- AlGeS in No. 166, holes: r²SCAN + SOC (remark: The undoped crystal's own electrons and holes change the coefficient by 10 μV/K or more up to 10¹⁸ per cm³ at 600 K and up to 10¹⁹ at 900 K, and the second set's often at heavier doping and lower temperature too. Those values hang on the gap, and on giving electrons and holes the same relaxation time. r2SCAN usually makes a gap too narrow. HSE06 gives these bands a gap of 0.78 eV) 900 K Seebeck coefficient when doped to 1e+18 carriers per cubic centimeter 54 uV/K, 900 K Seebeck coefficient when doped to 1e+19 carriers per cubic centimeter 235 uV/K, 900 K Seebeck coefficient when doped to 1e+20 carriers per cubic centimeter 182 uV/K
- Ge$_2$SeS in No. 11, electrons: HSE06 + SOC 900 K Seebeck coefficient when doped to 1e+18 carriers per cubic centimeter -706 uV/K, 900 K Seebeck coefficient when doped to 1e+19 carriers per cubic centimeter -508 uV/K, 900 K Seebeck coefficient when doped to 1e+20 carriers per cubic centimeter -311 uV/K, 900 K Seebeck coefficient when doped to 1e+21 carriers per cubic centimeter -126 uV/K
- SrBi$_6$O$_4$(PO$_4$)$_4$ in No. 2, electrons: HSE06 + SOC 900 K Seebeck coefficient when doped to 1e+18 carriers per cubic centimeter -748 uV/K, 900 K Seebeck coefficient when doped to 1e+19 carriers per cubic centimeter -550 uV/K, 900 K Seebeck coefficient when doped to 1e+20 carriers per cubic centimeter -351 uV/K, 900 K Seebeck coefficient when doped to 1e+21 carriers per cubic centimeter -148 uV/K
- Y$_2$Ag$_2$Te$_3$Se in No. 8, holes: HSE06 + SOC 900 K Seebeck coefficient when doped to 1e+18 carriers per cubic centimeter 530 uV/K, 900 K Seebeck coefficient when doped to 1e+19 carriers per cubic centimeter 337 uV/K, 900 K Seebeck coefficient when doped to 1e+20 carriers per cubic centimeter 170 uV/K, 900 K Seebeck coefficient when doped to 1e+21 carriers per cubic centimeter 95 uV/K
- hexagonal promethium(III) oxide, holes: r²SCAN + SOC 900 K Seebeck coefficient when doped to 1e+18 carriers per cubic centimeter 877 uV/K, 900 K Seebeck coefficient when doped to 1e+19 carriers per cubic centimeter 678 uV/K, 900 K Seebeck coefficient when doped to 1e+20 carriers per cubic centimeter 481 uV/K, 900 K Seebeck coefficient when doped to 1e+21 carriers per cubic centimeter 290 uV/K
- Ba$_2$Ti$_4$O$_9$F$_2$ in No. 12, holes: r²SCAN + SOC (remark: The holes are so heavy that they may hop rather than move in bands, which the calculation assumes) 900 K Seebeck coefficient when doped to 1e+18 carriers per cubic centimeter 848 uV/K, 900 K Seebeck coefficient when doped to 1e+19 carriers per cubic centimeter 649 uV/K, 900 K Seebeck coefficient when doped to 1e+20 carriers per cubic centimeter 450 uV/K, 900 K Seebeck coefficient when doped to 1e+21 carriers per cubic centimeter 250 uV/K
- In$_2$GeTe in No. 122, holes: r²SCAN + SOC (remark: The undoped crystal's own electrons and holes change the coefficient by 10 μV/K or more up to 10¹⁸ per cm³ at 300 K, up to 10¹⁹ at 600 K and up to 10¹⁹ at 900 K, and the second set's often at heavier doping and lower temperature too. Those values, of which some even have their sign reversed, hang on the gap, and on giving electrons and holes the same relaxation time. r2SCAN usually makes a gap too narrow. HSE06 gives these bands a gap of 0.36 eV) 900 K Seebeck coefficient when doped to 1e+18 carriers per cubic centimeter -70 uV/K, 900 K Seebeck coefficient when doped to 1e+19 carriers per cubic centimeter 134 uV/K, 900 K Seebeck coefficient when doped to 1e+20 carriers per cubic centimeter 233 uV/K, 900 K Seebeck coefficient when doped to 1e+21 carriers per cubic centimeter 101 uV/K
- HfS2 in R-3m, electrons: r²SCAN + SOC (remark: The undoped crystal's own electrons and holes change the coefficient by 10 μV/K or more up to 10¹⁸ per cm³ at 900 K, and the second set's often at heavier doping and lower temperature too. Those values hang on the gap, and on giving electrons and holes the same relaxation time. r2SCAN usually makes a gap too narrow. HSE06 gives these bands a gap of 1.80 eV) 900 K Seebeck coefficient when doped to 1e+18 carriers per cubic centimeter -708 uV/K, 900 K Seebeck coefficient when doped to 1e+19 carriers per cubic centimeter -522 uV/K, 900 K Seebeck coefficient when doped to 1e+20 carriers per cubic centimeter -326 uV/K, 900 K Seebeck coefficient when doped to 1e+21 carriers per cubic centimeter -149 uV/K
- Y2Hf2O5Se2 in I4/mmm, holes: r²SCAN + SOC 900 K Seebeck coefficient when doped to 1e+18 carriers per cubic centimeter 589 uV/K, 900 K Seebeck coefficient when doped to 1e+19 carriers per cubic centimeter 392 uV/K, 900 K Seebeck coefficient when doped to 1e+20 carriers per cubic centimeter 202 uV/K, 900 K Seebeck coefficient when doped to 1e+21 carriers per cubic centimeter 91 uV/K
- calcium-ferrite-type CaGa2O4 in Pnma, holes: HSE06 + SOC 900 K Seebeck coefficient when doped to 1e+18 carriers per cubic centimeter 868 uV/K, 900 K Seebeck coefficient when doped to 1e+19 carriers per cubic centimeter 670 uV/K, 900 K Seebeck coefficient when doped to 1e+20 carriers per cubic centimeter 472 uV/K, 900 K Seebeck coefficient when doped to 1e+21 carriers per cubic centimeter 276 uV/K
- yttrium indium oxide Y$_3$InO$_6$ in No. 148, electrons: HSE06 + SOC 900 K Seebeck coefficient when doped to 1e+18 carriers per cubic centimeter -536 uV/K, 900 K Seebeck coefficient when doped to 1e+19 carriers per cubic centimeter -340 uV/K, 900 K Seebeck coefficient when doped to 1e+20 carriers per cubic centimeter -158 uV/K
- Zn$_3$SeS$_2$ in No. 9, holes: HSE06 + SOC 900 K Seebeck coefficient when doped to 1e+18 carriers per cubic centimeter 711 uV/K, 900 K Seebeck coefficient when doped to 1e+19 carriers per cubic centimeter 513 uV/K, 900 K Seebeck coefficient when doped to 1e+20 carriers per cubic centimeter 319 uV/K, 900 K Seebeck coefficient when doped to 1e+21 carriers per cubic centimeter 147 uV/K
- lithium cesium sulfate in No. 62, holes: r²SCAN + SOC 900 K Seebeck coefficient when doped to 1e+18 carriers per cubic centimeter 850 uV/K, 900 K Seebeck coefficient when doped to 1e+19 carriers per cubic centimeter 651 uV/K, 900 K Seebeck coefficient when doped to 1e+20 carriers per cubic centimeter 453 uV/K, 900 K Seebeck coefficient when doped to 1e+21 carriers per cubic centimeter 256 uV/K
- Mg2SnGeN4 in Pmn21, electrons: r²SCAN + SOC 900 K Seebeck coefficient when doped to 1e+18 carriers per cubic centimeter -436 uV/K, 900 K Seebeck coefficient when doped to 1e+19 carriers per cubic centimeter -244 uV/K, 900 K Seebeck coefficient when doped to 1e+20 carriers per cubic centimeter -91 uV/K
- BaCaGeO$_4$ in No. 11, electrons: r²SCAN + SOC 900 K Seebeck coefficient when doped to 1e+18 carriers per cubic centimeter -542 uV/K, 900 K Seebeck coefficient when doped to 1e+19 carriers per cubic centimeter -345 uV/K, 900 K Seebeck coefficient when doped to 1e+20 carriers per cubic centimeter -162 uV/K
- auric oxide in No. 43, holes: HSE06 + SOC 900 K Seebeck coefficient when doped to 1e+18 carriers per cubic centimeter 813 uV/K, 900 K Seebeck coefficient when doped to 1e+19 carriers per cubic centimeter 615 uV/K, 900 K Seebeck coefficient when doped to 1e+20 carriers per cubic centimeter 417 uV/K, 900 K Seebeck coefficient when doped to 1e+21 carriers per cubic centimeter 222 uV/K
- Cs$_2$(N$_3$)Br in No. 127, holes: HSE06 + SOC 900 K Seebeck coefficient when doped to 1e+18 carriers per cubic centimeter 768 uV/K, 900 K Seebeck coefficient when doped to 1e+19 carriers per cubic centimeter 570 uV/K, 900 K Seebeck coefficient when doped to 1e+20 carriers per cubic centimeter 372 uV/K, 900 K Seebeck coefficient when doped to 1e+21 carriers per cubic centimeter 177 uV/K
- hafnium zirconium platinum antimonide Hf$_2$ZrPt$_4$Sb$_4$ in No. 121, holes: HSE06 + SOC 900 K Seebeck coefficient when doped to 1e+18 carriers per cubic centimeter 692 uV/K, 900 K Seebeck coefficient when doped to 1e+19 carriers per cubic centimeter 496 uV/K, 900 K Seebeck coefficient when doped to 1e+20 carriers per cubic centimeter 302 uV/K, 900 K Seebeck coefficient when doped to 1e+21 carriers per cubic centimeter 128 uV/K
- barium strontium sulfide BaSr$_4$S$_5$ in No. 71, electrons: r²SCAN + SOC 900 K Seebeck coefficient when doped to 1e+18 carriers per cubic centimeter -640 uV/K, 900 K Seebeck coefficient when doped to 1e+19 carriers per cubic centimeter -443 uV/K, 900 K Seebeck coefficient when doped to 1e+20 carriers per cubic centimeter -250 uV/K, 900 K Seebeck coefficient when doped to 1e+21 carriers per cubic centimeter -91 uV/K
- ammonium trifluoroberyllate in No. 14, holes: r²SCAN + SOC (remark: The holes are so heavy that they may hop rather than move in bands, which the calculation assumes) 900 K Seebeck coefficient when doped to 1e+18 carriers per cubic centimeter 895 uV/K, 900 K Seebeck coefficient when doped to 1e+19 carriers per cubic centimeter 697 uV/K, 900 K Seebeck coefficient when doped to 1e+20 carriers per cubic centimeter 499 uV/K, 900 K Seebeck coefficient when doped to 1e+21 carriers per cubic centimeter 300 uV/K
- BaBiSe$_2$F in No. 129, holes: HSE06 + SOC 900 K Seebeck coefficient when doped to 1e+18 carriers per cubic centimeter -208 uV/K, 900 K Seebeck coefficient when doped to 1e+19 carriers per cubic centimeter 30 uV/K, 900 K Seebeck coefficient when doped to 1e+20 carriers per cubic centimeter 258 uV/K, 900 K Seebeck coefficient when doped to 1e+21 carriers per cubic centimeter 116 uV/K
- CdSeO$_4$·H$_2$O in No. 14, electrons: HSE06 + SOC 900 K Seebeck coefficient when doped to 1e+18 carriers per cubic centimeter -529 uV/K, 900 K Seebeck coefficient when doped to 1e+19 carriers per cubic centimeter -333 uV/K, 900 K Seebeck coefficient when doped to 1e+20 carriers per cubic centimeter -152 uV/K
- IrSiS in No. 14, electrons: r²SCAN + SOC (remark: The undoped crystal's own electrons and holes change the coefficient by 10 μV/K or more up to 10¹⁸ per cm³ at 900 K, and the second set's often at heavier doping and lower temperature too. Those values hang on the gap, and on giving electrons and holes the same relaxation time. r2SCAN usually makes a gap too narrow. HSE06 gives these bands a gap of 1.75 eV) 900 K Seebeck coefficient when doped to 1e+18 carriers per cubic centimeter -692 uV/K, 900 K Seebeck coefficient when doped to 1e+19 carriers per cubic centimeter -548 uV/K, 900 K Seebeck coefficient when doped to 1e+20 carriers per cubic centimeter -351 uV/K, 900 K Seebeck coefficient when doped to 1e+21 carriers per cubic centimeter -159 uV/K
- Ba$_2$Sb$_2$O$_2$Se$_3$ in No. 12, electrons: r²SCAN + SOC (remark: The undoped crystal's own electrons and holes change the coefficient by 10 μV/K or more up to 10¹⁸ per cm³ at 900 K, and the second set's often at heavier doping and lower temperature too. Those values hang on the gap, and on giving electrons and holes the same relaxation time. r2SCAN usually makes a gap too narrow. HSE06 gives these bands a gap of 1.39 eV) 900 K Seebeck coefficient when doped to 1e+18 carriers per cubic centimeter -617 uV/K, 900 K Seebeck coefficient when doped to 1e+19 carriers per cubic centimeter -448 uV/K, 900 K Seebeck coefficient when doped to 1e+20 carriers per cubic centimeter -249 uV/K, 900 K Seebeck coefficient when doped to 1e+21 carriers per cubic centimeter -52 uV/K